LAK on r2SCAN geometries run on amorphous In-Ga oxide (In:Ga = 1:2), In atom (bonded to 6 O; 2.70 Å from the defect) at an O vacancy holding one H (charge -1; as H on metal; the missing O was bonded to 1 In and 2 Ga; nearest metals Ga at 1.5 Å, In at 1.6 Å, Ga at 2.3 Å, Ga at 3.3 Å and In at 3.4 Å) (remark: such values missed their lab check, which had only other elements; a learned potential made the glass; metals trap two of the electrons, and in HSE06 such forms are almost never as stable as charge +1) finished: ¹¹⁵In quadrupolar coupling constant C_Q = -200 MHz
LAK on r2SCAN geometries run on amorphous In-Ga-O with In:Ga = 3:1, In atom (bonded to 4 O; 3.04 Å from the defect) at interstitial H (charge +1; as a hydroxyl; nearest metals In at 2.4 Å, In at 2.6 Å, Ga at 2.8 Å, In at 2.8 Å and In at 3.0 Å) (remark: such values missed their lab check, which had only other elements; a learned potential made the glass; includes a lasting rearrangement of the glass) finished: ¹¹⁵In quadrupolar coupling constant C_Q = 198 MHz
r2SCAN with semicore states run on amorphous In-Zn-O with In:Zn = 2:1, In atom (bonded to 6 O at 2.14 to 2.26 Å), melt-quench model no. 6, without defects (remark: such values missed their lab check, which had only other elements; a learned potential made the glass; the sign means little, as η is near 1) finished: ¹¹⁵In quadrupolar coupling constant C_Q = 186 MHz
HSE06 on r2SCAN geometries run on amorphous-phase In2O3, In atom (bonded to 5 O; 3.94 Å from the defect) at interstitial H (charge +1; as a hydroxyl; nearest metals In at 2.6 Å, In at 2.7 Å, In at 2.8 Å, In at 2.9 Å and In at 2.9 Å) (remark: such values missed their lab check, which had only other elements; a learned potential made the glass) finished: ¹¹⁵In quadrupolar coupling constant C_Q = 163 MHz